Simulation summary

According to r2SCAN+rVV10, AlCl3 adsorbed on bare monoclinic ZrO2(001) (coverage 0.93 per nm², intact) (remark: the surface is metastable, as it has a lower form; at best metastable, as a reacted form is lower in r2SCAN+rVV10) has a shortest bond from adsorbate Cl to surface Zr of 2.59 Å, a shortest bond from adsorbate Al to surface O of 1.82 Å and a largest change in Al-Cl bond length on adsorption of 0.318 Å.